Calculated properties

aniline adsorbed on fluorinated monoclinic ZrO2(001), with 7.5 bridging F per nm², coverage 0.93 per nm², intact by rev-vdW-DF2//r2SCAN+rVV10 (remark: not checked against measurements) -> energy of adsorption, negative when adsorption is favorable -1.33 eV
CO on Al/Ni-terminated NiAl(110) in the presence of preadsorbed Al(CH3) (4.3 × 10¹⁴ cm⁻²), cell cross-section 0.94 nm^2 by optB88-vdW//rev-vdW-DF2 (remark: the same calculation in rev-vdW-DF2 missed its lab check on clean surfaces) -> Ead (negative = bound) -1.31 eV, ΔE_ads relative to the clean surface (positive = weaker adsorption) -0.08 eV
ZrCl4 adsorbed on Si(100)-(2×1), with one Br on each dimer atom, coverage 0.85 per nm², intact by ωB97M-V//r2SCAN+rVV10 (remark: not checked against measurements) -> energy of adsorption, negative when adsorption is favorable -0.43 eV
SiH4 adsorbed on Ru(10-15) precovered with 8.9 O per nm², 1.35 nm² cell by r2SCAN+rVV10//rev-vdW-DF2 (remark: the same calculation in rev-vdW-DF2 missed its lab check on clean surfaces; the layer rearranges into a higher form than its reference, and a lower one may exist; it may split as it lands; the search may have missed a lower arrangement of the layer) -> Ead (negative = bound) -1.52 eV
SiHCl3 adsorbed on α-cristobalite SiO2(101) with 4.9 F per nm², coverage 0.61 per nm², intact by HSE06-D3//r2SCAN+rVV10 (remark: not checked against measurements) -> energy of adsorption, negative when adsorption is favorable -0.41 eV
NH2 adsorbed on (2×2)-reconstructed GaAs(100) ending in As-S pairs, undissociated, 0.78 molecules/nm² by HSE06-D3//r2SCAN+rVV10 (remark: not checked against measurements; a bond of the surface opens) -> energy of adsorption, negative when adsorption is favorable -1.80 eV
HCOOH* on Ir(211) at an acac precoverage of 1.6 nm⁻², 1.82 nm² cell, acac: acetylacetonate by optB88-vdW//rev-vdW-DF2 (remark: the same calculation in rev-vdW-DF2 missed its lab check on clean surfaces; the layer rearranges into a lower form than its reference; the search may have missed a lower arrangement of the layer) -> Ead (negative = bound) -1.04 eV
(CH3)2NNH2 on CO-precovered Rh(111) (9.9 CO/nm²), cell cross-section 1.01 nm^2 by rev-vdW-DF2 (remark: this method missed its lab check on clean surfaces) -> Ead (negative = bound) -1.75 eV, ΔE_ads relative to the clean surface (positive = weaker adsorption) -0.05 eV
Ti(CH3)Cl3 adsorbed on Al-terminated γ-TiAl(110) precovered with 6.6 C2H5 per nm², cell cross-section 1.37 nm^2 by rev-vdW-DF2 (remark: this method missed its lab check on clean surfaces; the surface itself rearranges; an adsorbed state may be short-lived; may include a further rebuilding of the surface) -> Ead (negative = bound) -0.47 eV
CuI on Al-terminated θ-CuAl2(001) with 6.8 preadsorbed CH3 per nm², cell cross-section 1.46 nm^2 by RPBE//rev-vdW-DF2 (remark: the same calculation in rev-vdW-DF2 missed its lab check on clean surfaces; the surface itself rearranges; the layer rearranges into a higher form than its reference, and a lower one may exist) -> Ead (negative = bound) -1.82 eV, ΔE_ads relative to the clean surface (positive = weaker adsorption) 0.74 eV
SiH2I2 adsorbed on the Si-terminated NiSi2(111) surface pre-covered by 15.6 Ni nm⁻², cell cross-section 1.15 nm^2 by rev-vdW-DF2 (remark: this method missed its lab check on clean surfaces; an adsorbed state may be short-lived; it may split as it lands) -> Ead (negative = bound) -2.64 eV
MoCp2Cl2 adsorbed on Mo(110) precovered with 3.4 C2H5 per nm², cell cross-section 1.75 nm^2 by rev-vdW-DF2 (remark: this method missed its lab check on clean surfaces; an adsorbed state may be short-lived; it may split as it lands) -> Ead (negative = bound) -2.34 eV, ΔE_ads relative to the clean surface (positive = weaker adsorption) 0.93 eV
MoF5/CH3-covered tetragonal MoSi2(112) (Si-terminated, 6.5 CH3/nm²), cell cross-section 1.24 nm^2 by RPBE//rev-vdW-DF2 (remark: the same calculation in rev-vdW-DF2 missed its lab check on clean surfaces; the surface itself rearranges; the layer rearranges into a higher form than its reference, and a lower one may exist; the layer has a lower arrangement that the search missed; may include a further rebuilding of the surface) -> Ead (negative = bound) 1.09 eV, ΔE_ads relative to the clean surface (positive = weaker adsorption) 2.82 eV
TiI4/monoclinic HfO2(-111) adsorption system, bare surface, undissociated, 0.76 molecules/nm² by RPBE-D3//r2SCAN+rVV10 (remark: not checked against measurements; at best metastable, as a reacted form is lower in r2SCAN+rVV10) -> energy of adsorption, negative when adsorption is favorable -2.55 eV
SiH2Cl2 adsorbed on the Si-terminated CoSi2(111) surface pre-covered by 5.4 Co nm⁻², cell cross-section 1.12 nm^2 by rev-vdW-DF2 (remark: this method missed its lab check on clean surfaces; an adsorbed state may be short-lived; it may split as it lands) -> Ead (negative = bound) -2.40 eV
O3 at the mono-H-terminated Ge(111) surface, one H per topmost Ge, undissociated, 0.80 molecules/nm² by r2SCAN+rVV10 (remark: not checked against measurements; at best metastable, as a reacted form is lower in r2SCAN+rVV10) -> energy of adsorption, negative when adsorption is favorable -0.80 eV
hexafluorobutadiene adsorbed on bare wurtzite ZnO(10-10), coverage 0.75 per nm², intact by ωB97M-V//r2SCAN+rVV10 (remark: not checked against measurements; a bond of the surface opens) -> energy of adsorption, negative when adsorption is favorable -2.37 eV
Si2Cl6(ads) on the mixed Si–Ti termination of C54-TiSi2(131) (unit cell edges a < b < c) by RPBE//rev-vdW-DF2 (remark: the same calculation in rev-vdW-DF2 missed its lab check) -> Ead (negative = bound) 0.22 eV, energy of formation from HCl(g), SiH4(g) and H2(g) -3.79 eV
CF2 adsorbed on GaN(10-10) with one NH2 on each top Ga and one H on each top N, undissociated, 1.01 molecules/nm² by RPBE-D3//r2SCAN+rVV10 (remark: not checked against measurements; at best metastable, as a reacted form is lower in r2SCAN+rVV10) -> energy of adsorption, negative when adsorption is favorable -0.91 eV
clean InAs(110) with adsorbed CH4, undissociated, 0.64 molecules/nm² by ωB97M-V//r2SCAN+rVV10 (remark: the same calculation in r2SCAN+rVV10 missed its lab check) -> energy of adsorption, negative when adsorption is favorable -0.24 eV
clean Cu2O(111) with adsorbed C2H4, undissociated, 0.81 molecules/nm² by HSE06-D3//r2SCAN+rVV10 -> energy of adsorption, negative when adsorption is favorable -1.35 eV
RuO4 adsorbed on Al/Ru-terminated RuAl(110) by r2SCAN+rVV10//rev-vdW-DF2 (remark: the same calculation in rev-vdW-DF2 missed its lab check; the slab's lower magnetic state isn't used) -> Ead (negative = bound) -7.05 eV, formation energy referenced to solid Ru and gas-phase H2O and H2 0.13 eV